First-principles data

formula, symmetry, theory, mean plasma frequency [eV]
intermetallic WAl4, Cm, "r²SCAN, from the Fermi surface", 2.24